With DFT-r2SCAN, we obtain for the (201) facet of LaCrOS2 (Pnma, orthorhombic) an E_surf of 1.0 J/m².
With DFT-PBEsol, we obtain for the (10-10) surface of Y4AsSe3 (P63/mmc) an E_surf of 0.9 J/m².
Calculations on the terbium scandium selenide TbScSe2 (R-3m, rhombohedral) with DFT-r2SCAN yield a K0 of 85 GPa.
Calculations on AlGe2S4 (Fd-3m, cubic) with r2SCAN+rVV10, from the Fermi surface yield an average plasma frequency ωp of 2.57 eV.
With DFT-HSE06, we obtain for BeAlSiO3N (P21/m) a computed electronic band gap of 6.4 eV.
With DFT-r2SCAN, we obtain for KV4O10F (Cmc21) a volume per atom of 15 Å3/atom.
With Boltzmann equation in the hybrid HSE06, we obtain for Os2TaAl intermetallic (Fm-3m, cubic) (temperature: 300) a HSE06-BTE ⟨κl⟩ at 300 K of 48.36 W/m-K, a phonon thermal conductivity κph in the direction where it is lowest, from the Boltzmann equation with HSE06 at 300 K of 48.36 W/m-K, a highest-to-lowest directional ratio of lattice thermal conductivity κl at 300 K obtained by solving the BTE with HSE06 of 1.00, a mode-averaged relative phonon linewidth ⟨Γ/ω⟩ (HSE06 + BTE, 300 K) of 0.26 % and a coherence (tunnelling) conductivity normalised to total κL at 300 K (HSE06 + BTE) of 0.35 %.
Calculations on PbInSeI (R3m, rhombohedral) with r2SCAN+rVV10 yield a magnetization M of 0.0 μB/atom.
Calculations on the (11-20) facet of RbPbNb3MoO12 (R3m, rhombohedral) with DFT-r2SCAN yield an E_surf of 0.4 J/m².
With HSEsol, we obtain for SrCN2 (Pnnm, orthorhombic) a computed electronic band gap of 5.2 eV.
With phonons alone in r2SCAN, at 300 K, we obtain for Zr3BSe2 (P63/mmc, hexagonal) a mean free path of conduction electrons at 300 K with the r2SCAN meta-GGA of 9.3 nm.
Calculations on luzonite-type InGa3N4 with r2SCAN+rVV10 yield a shear modulus of 91 GPa and a modulus of elasticity in tension of 235 GPa.
With DFT-r2SCAN, we obtain for ZnGa3Al3 intermetallic (R3, rhombohedral) a formation energy from the elements of 0.1 eV atom⁻¹.
Calculations on the chromium iron boride CrFeB8 (P21/c, monoclinic) with DFT-r2SCAN yield a volume per atom of 7 Å3/atom.
Calculations on Ti2AuN (P63/mmc) with DFT-r2SCAN yield a volume per atom of 13 Å3/atom.
With r2SCAN+U, we obtain for V2SiO5 (P-1, triclinic) a magnetization M of 0.0 μB/atom.